Calculated properties

At the SCAN level, AlCuMg2S4 [I-42m, #121] (on the lattice of Mg2CuAlSe4) shows a conduction-band effective mass of 0.24 mₑ.
At the PBEsol+DMFT level, CoZrLiSi [P4_2/mmc, #131] shows a computed Eg of 0.00 eV.
At the vdW-DF-C09 level, InSbSTe2 [Cm, #8] shows an enthalpy of formation of -0.06 eV per atom.
According to PBEsol+DMFT, Mo3TaSe6Te2 [Cm, #8] has a largest persistent d-electron local moment in the paramagnet of 0.248 μB, an instantaneous d-shell moment (maximum over sites) of 1.781 μB and a mass enhancement m*/m of 1.074.
According to OFR2, NiIrCrTa [Pmmm, #47] (remark: doubtful: it includes the strain energy of another functional's geometry) has an enthalpy of formation of -0.28 eV per atom.
At the LDA level, NbCoNiCu [Pmmm] shows an average volume per atom of 12.0 Å^3/atom.
According to optPBE-vdW, B2Al4N5As [P3m1, #156] has a computed Eg of 0.00 eV.
At the HSE06 level, Cu3Pd5 [C2/m, #12] shows a computed Eg of 0.00 eV.
At the rMGGAC level, Al2Ba3Se6 [I4/mmm, #139] shows an electronic DOS in a window of about ±0.4 eV centered on the Fermi energy of 0.061 states/eV per atom.
At the HSE06+D3(BJ) level, C4H6 [C2/m, #12] (-2.25% biaxial strain in the (001) plane, other dimensions held) shows a computed Eg (direct) of 6.205 eV.
At the r2SCAN level, AlMn5Pt6 [C2/m, #12] (remark: not the ground state) shows an average volume per atom of 15.1 Å^3/atom.
According to MACE-MPA-0 (machine-learned potential), Cu3NiBa2Si2 [P3m1, #156] has a lowest zone-center optical phonon frequency (negative if imaginary) of 31.43 1/cm.